- V2WMoS8 in Imm2: rev-vdW-DF2 net magnetic moment 0.12 μB per atom
- YTiBr6 in Fm-3m: revTPSS net magnetic moment 0.12 μB per atom